According to r2SCAN+rVV10, As$_{4}$Ge$_{2}$Sr$_{3}$ (#15) has an energy separation between the two highest valence bands of 0.29 eV.